| formula | symmetry | system | theory | remark | result |
|---|---|---|---|---|---|
| bare monoclinic HfO2(001) | - | surface Hf atom (bonded to 5 O, and to N of the adsorbate; 0.8 Å below the adsorbate-free surface's top heavy atom) beside intact adsorbed NH3, coverage 0.95 per nm² | PBEsol ΔSCF on r²SCAN+rVV10 geometries | its lab check passed, but had no case like this; the surface is metastable, as it has a lower form; less sure for a transition metal in a compound | core-level Hf 4f7/2 binding-energy shift (relative to the substrate's own line) 0.03 eV |
| wurtzite gallium nitride | P63mc, hexagonal | palladium-for-gallium substitution, charge -1, spin 1, about Cs symmetry, nucleus: Ga with 4 N at 1.91 to 1.97 Å, 3.2 Å from the atom with the most spin, mean of 2 alike | r²SCAN on HSE06 geometries | - | quadrupole coupling eQVzz/h of ⁶⁹Ga -11.9 MHz; net spin on the atom (in its Voronoi cell) 0.002 electrons |
| 4H-SiC | P63mc | S on C's site next to interstitial N, on the hexagonal site of C, net spin 0 μB at charge +1 and 1 μB at charge 0, in a metastable form at charge 0 | DD-r²SCAN | one charge is never the lowest (negative U); such values missed their lab check | vertical photoionization energy (electron release from charge 0) 1.19 eV; vertical emission energy if radiative (hole capture at charge 0) 2.31 eV |
| reaction Ru(C6H6)(chd)* + O* → Ru(chd)* + cyclo[CH(O)CHCHCHCHCH]* on Ru(0001) precovered with 5.0 O per nm² | - | 1.59 nm² cell, chd: 1,3-cyclohexadiene | RPBE//rev-vdW-DF2 | the clean surface's value is doubtful; only an estimate, as no saddle converged; the clean surface's cell may differ in width | energy of the transition state less that on the clean surface, both relative to the gas 1.10 eV |
| the reaction Si2H6* → SiH3SiH2* + H* on Ni/Si-terminated NiSi(111) precovered with 1.9 dmap per nm² | - | 1.54 nm² cell, dmap: 1-dimethylamino-2-propoxide | harmonic transition-state theory on r²SCAN+rVV10//rev-vdW-DF2 | the same calculation in rev-vdW-DF2 missed its lab check on clean surfaces' barriers; the layer rearranges into a lower form than its reference; the layer has a lower arrangement that the search missed; the surface itself rearranges | log10 of the backward rate constant in s⁻¹ (300 °C, per site at unit coverages) 2.3 |
| adsorbed SiH2I2 → adsorbed SiH2I + adsorbed I on Co/Si-terminated CoSi(100) bearing 3.2 Me-amd ligands per nm² | - | 1.56 nm² cell, Me-amd: N,N'-dimethylacetamidinate | optB88-vdW//rev-vdW-DF2 | the same calculation in rev-vdW-DF2 missed its lab check on clean surfaces' barriers; the layer has a lower arrangement that the search missed; the saddle has no imaginary mode on a rigid slab; any barrier to entering the layer is left out; the saddle is mainly another motion than the bond's breaking | energy of the transition state relative to the gas-phase reactant -0.27 eV |
| cubic aluminum antimonide | - | iridium-for-aluminum substitution | DD-RSH-CAM | - | zero phonon line (hole capture at charge -1) 0.95 eV; relaxation energy (hole capture at charge -1) 0.16 eV; mean phonon energy (hole capture at charge -1) 27 meV; lower bound on the Huang Rhys factor (hole capture at charge -1) 6.1; classical barrier to nonradiative capture (hole capture at charge -1) 0.93 eV; emission peak if radiative (hole capture at charge -1) 0.78 eV |
| Ga-substituted Si3Ge (P-4m2, 0.521% of Si atoms replaced, dopant density 1.9×10²⁰ cm⁻³) | - | ordered alloy, periodic array of neutral dopants, site beside 2 Si and 2 Ge, at the undoped r2SCAN lattice, site symmetry mm2, no spin-orbit coupling | TASK on r²SCAN geometries | not checked against measurements; another form is close in energy, and other methods may prefer it | Fermi level below the valence band edge (undoped host with as many holes in jellium) 0.138 eV |
| [MoO(OH)3(H2O)](aq) + C2H2O4(aq) = [MoO(C2O4)(OH)(H2O)2](aq) + H2O | - | ligand, in any protonation state: oxalate | ωB97M-V/SMD//B3LYP-D4 with 12 explicit outer waters | not checked against measurements, and ωB97M-V/SMD's mean absolute error on binding constants is 2.5 log units | log10 of the equilibrium constant at 25 °C 7.7; standard Gibbs energy of reaction at 25 °C -44.2 kJ/mol |
| zinc-blende GaAs | F-43m | Ga on As's site next to Si on As's site, charge 0, spin 1/2, about C1 symmetry, nucleus: Ga with 1 Ga at 2.39 Å and 3 As at 2.43 to 2.49 Å, 2.39 Å from the atom with the most spin | HSE06 | sensitive to the k-mesh; rough, as it's sensitive to the k-mesh; the isotropic part lacks core polarization | isotropic ⁶⁹Ga hyperfine coupling a -68.6 MHz; axial ⁶⁹Ga hyperfine coupling b (A∥ = a + 2b) -1.09 MHz |
| hydroxylated α-Al2O3(0001) (15.3 bridging OH nm⁻²) | - | reaction O-H* + O-Zr(NEtMe)3* → (O)2Zr(NEtMe)2* + HNEtMe (later ligand exchange; following O-H* + Zr(NEtMe)4 → O-Zr(NEtMe)3* + HNEtMe; the grafted Zr is bonded to one O and two OH of the surface), 1.37 nm² cell | r²SCAN+rVV10 | - | zero-point correction to the activation barrier -0.09 eV; zero-point correction to the reaction energy (to the separated products) 0.03 eV |
| gaseous TaOCl3 | - | name: trichlorooxotantalum | binary-encounter-Bethe (BEB) theory on G0W0 levels//ωB97X-D3(BJ) | not checked against measurements | total electron-impact ionization cross section at 15 eV 1.40 Å²; total electron-impact ionization cross section at 20 eV 5.14 Å²; total electron-impact ionization cross section at 30 eV 10.1 Å²; total electron-impact ionization cross section at 50 eV 14.1 Å²; total electron-impact ionization cross section at 70 eV 15.1 Å²; total electron-impact ionization cross section at 100 eV 14.7 Å² |
| reaction HfCpCl* → Hf(Cp)* + Cl* on Hf/N-terminated HfN(100) | - | - | harmonic transition-state theory on RPBE//rev-vdW-DF2 | - | log10 of the forward rate constant in s⁻¹ (200 °C) 4.3; log10 of the forward rate constant in s⁻¹ (300 °C) 5.8; log10 of the forward rate constant in s⁻¹ (400 °C) 6.9; log10 of the backward rate constant in s⁻¹ (300 °C, per site at unit coverages) 6.7 |
| O adatom on the Si-terminated tetragonal MoSi2(112) surface | - | the most weakly bound atom of an adsorbed layer of 9.7 O atoms/nm² (8 per cell), with the others left on the surface, most stable site | rev-vdW-DF2 | the layer reconstructs the surface, and other reconstructions may be lower; metastable, as a structure with another adatom moved lies lower | largest displacement of a host atom (in the cell, from all its O atoms together) 1.44 Å; strain energy of the host lattice (in the cell, from all its O atoms together) 5.66 eV |
| SiO2(101) surface in the α-cristobalite phase with a silanol number of 4.9 OH/nm² (single silanols) | - | etch step (*NH)SiF(CH3)2 + HF(g) → *NH2 + SiF2(CH3)2(g) (HF breaking the last Si-N back bond), 1.63 nm² cell | r²SCAN+rVV10 | - | length of the new N-H bond in the product 1.01 Å |
| uncovered (111) face of copper | - | Si atom (bonded to 2 H and 2 C, and to 2 Cu of the surface) of intact adsorbed SiH2Me2, coverage 1.14 per nm² | RPBE ΔSCF on r²SCAN+rVV10 geometries | its lab check passed, but had no case like this | core-level Si 2p3/2 binding energy (from the Fermi level, calibrated to one measured line) 100.26 eV |
| InGaZnO4 glass | - | reaction In-O + HF → In-F + H-O of one molecule with one In-O bond, at one 2.26 Å bond picked as typical, with the attacked In bonded to 6 O, and the leaving O to 2 Zn and 2 In at angles of 90°, 99° and 132° to the bond | PBE0-D3(BJ) on r²SCAN+rVV10 geometries | a learned potential made the glass; the molecule falls apart with no barrier | calculated gap of the cell at Γ (in the product) 3.43 eV |
| Ga vacancy near the GaN(0001)/Al2SiO5 interface | - | 1.5 Å into the GaN from interface 2, the N face, (000-1), of GaN against Al2SiO5, at a site bonded to 4 N | HISS | one site in one model; a metastable level in HSE06; the same calculation in HSE06 missed its lab check | transition level above valence band of GaN (0/-1) 1.83 eV |
| amorphous Ga-Zn oxide (Ga:Zn = 1:2) | - | Zn atom (neighbours O at 1.85, 1.90, 2.03 and 2.31 Å; nearest metal Zn at 2.82 Å; 2.3 Å from the defect) at an O vacancy (charge +2; the missing O was bonded to 1 Ga and 2 Zn; nearest metals Zn at 2.3 Å, Zn at 2.6 Å, Ga at 2.9 Å, Zn at 3.1 Å and Zn at 3.1 Å) | r2SCAN | such values missed their lab check; a learned potential made the glass; the sign means little, as η is near 1 | quadrupole coupling C_Q of ⁶⁷Zn 38.8 MHz; field-gradient asymmetry η 0.98 |
| heavily doped Ge (Fd-3m) with Cd substituting for 1.56% of the host atoms (6.8×10²⁰ cm⁻³) | - | periodic array of neutral dopants, at the undoped r2SCAN lattice, no spin-orbit coupling, conduction band edge taken at L | TASK on r²SCAN geometries | the same calculation in HSE06 missed its lab check | rise of the absorption edge (undoped host with as many holes in jellium) 0.967 eV; optical effective mass (undoped host with as many holes in jellium) 0.299 m_e; unscreened plasma energy (undoped host with as many holes in jellium) 2.51 eV |
| the gas-phase dissociative ionization e⁻ + MnCp(CO)2(NCMe) → Mn(CO)2(NCMe) + Cp⁺ + 2 e⁻ | - | NCMe: acetonitrile | B2GP-PLYP-D3(BJ)//ωB97X-D3(BJ) | not checked against measurements; the double hybrid and the other functionals disagree | thermochemical threshold energy at 0 K 13.78 eV |
| Zn_Al near the a-Al2O3/a-In3GaZn2O8 interface | - | 1.2 Å into the amorphous Al2O3 from interface 2, at a site bonded to 4 O | TASK | one site in one model; one charge is only metastable; involves a charge at which the stack's own anions bond to each other; the same calculation in HSE06 missed its lab check | transition level above valence band of amorphous In3GaZn2O8 (+1/0) -0.62 eV; transition level above valence band of amorphous In3GaZn2O8 (+1/-1) -0.51 eV |
| Fe_Ga-H complex near the a-SiO2/a-InGaZnO4 interface | - | 2.6 Å into the amorphous InGaZnO4 from interface 1 | HSE06 | one site in one model; this method missed its lab check | isotropic Fe-57 hyperfine coupling of the atom with the most spin (charge state +1) -20.5 MHz |
| abstraction BCl3(g) + GeH3(g) → BCl2(g) + GeH3Cl(g) | - | - | transition-state theory with Eckart tunneling on ωB97M-V//ωB97X-D3(BJ) | - | log10 of the reaction probability per collision (100 °C, high-pressure limit) -18.2; log10 of the reaction probability per collision (200 °C, high-pressure limit) -15.2; log10 of the reaction probability per collision (300 °C, high-pressure limit) -13.2; log10 of the reaction probability per collision (400 °C, high-pressure limit) -11.8 |